DFT results

tetragonal YMg4Nb3 (P4/mmm, no. 123), spin-orbit: if heavy
functional: anisotropic Eliashberg theory in r2SCAN
superconducting temperature by anisotropic Eliashberg theory in r2SCAN, with any correction for spin-orbit coupling: 2.2 K

Pd3S (Cmcm)
functional: anisotropic Eliashberg theory in r2SCAN
superconducting temperature by anisotropic Eliashberg theory in r2SCAN, with any correction for spin-orbit coupling: 0.0 K